Calculated properties

Zr4Co2In5 [P2/m], (001) surface, ending in In over Zr by r2SCAN -> work function 3.97 eV
(001)-oriented Fe$_{5}$SiB$_{2}$ surface [I4/mcm, no. 140], top layer half a layer of Si, then 2 Fe by r2SCAN -> work function 4.69 eV
SrPdAs [P63/mmc], (0001) surface, ending in half a plane of Sr over PdAs by r2SCAN -> work function 1.46 eV
YZr3Ir2 [Pmc21], (001) surface, ending in half a plane of Zr over Y by r2SCAN -> work function 2.75 eV
(10$\bar{1}$)-oriented TaSe$_{3}$ surface [P2$_{1}$/m, no. 11], top layer Se, then Se and Se by r2SCAN+rVV10 -> work function 5.22 eV
(110)-oriented Ca$_{3}$Ni$_{4}$In$_{4}$ surface [I$\bar{4}$3m, no. 217], top layer Ni, then CaNi$_{2}$In$_{2}$ by r2SCAN -> work function 3.80 eV
(100)-oriented B2 ScPd surface, top layer half a layer of Pd, then Sc by r2SCAN -> work function 4.12 eV
(112)-oriented BaAl$_{4}$ surface [I4/mmm, no. 139], top layer Al, then BaAl$_{2}$ by r2SCAN -> work function 3.55 eV
(0001)-oriented MnFeGe surface [P$\bar{3}$m1, no. 164], top layer Mn, then Ge by r2SCAN -> work function 2.90 eV
(100)-oriented Zr$_{4}$CoP surface [P4/mcc, no. 124], top layer Zr, then Zr and Co by r2SCAN -> work function 3.48 eV
(010)-oriented Ca$_{5}$In$_{2}$N$_{4}$ surface [Cmce, no. 64], top layer N, then Ca by r2SCAN -> work function 3.12 eV
Zr2Cu [I4/mmm], (101) surface, ending in half a plane of Cu over Zr by r2SCAN -> work function 3.72 eV